Compound & Case & Functional & Remark & Quadrupole coupling C_Q of ¹¹⁵In [MHz] \\
\hline
amorphous In-Ga-O with In:Ga = 1:1 & In atom (bonded to 5 O and 1 H; to 6 O without the defect; 2.26 Å from the defect) at an O vacancy holding one H (charge +1; as H on metal; the missing O was bonded to 3 In and 1 Ga; nearest metals Ga at 1.9 Å, In at 2.3 Å, In at 2.6 Å, In at 2.7 Å and Ga at 3.6 Å) & LAK on r²SCAN geometries & such values missed their lab check, which had only other elements; a learned potential made the glass & 188 \\